Simulation summary

K4CuInTe4 (I222); r2SCAN+rVV10; crystal density 3.92 g/cm^3; E_coh 2.97 eV per atom
cubic LiTl3Br6 (Fm-3m); r2SCAN+rVV10; atomic volume 30.4 A^3/atom
orthorhombic CsAsO3 (C2221); r²SCAN; r2SCAN-calculated ε_inf 2.55
K2CoO3 (Cmcm), transition: Néel; r2SCAN+U fit to orders, Monte Carlo; T_N from exchange constants fitted to spin-configuration energies 55 K